Co (10-10)/single-layer MoSe2 junction by r2SCAN+rVV10 => sheet-induced vacuum level shift -0.700 eV
Ag3Sn (100) deposited on SrSn (010) by r2SCAN+rVV10 => interfacial work of separation 1.10 J m-2, shortest distance across the interface 3.03 Å, work function of Ag3Sn minus that of SrSn 2.44 eV
ScSi contact to Si (111), with Mo segregated at the interface by r2SCAN meta-GGA => γ_int 0.94 J m-2
ZnSnSb2 (110)/AgAlTe2 (110), fit 3 by r2SCAN+rVV10 with HSE06 band edges (remark: this method missed its lab check) => valence band discontinuity ΔEv (positive if higher in ZnSnSb2) 0.90 eV, conduction band discontinuity ΔEc (positive if higher in ZnSnSb2) -0.70 eV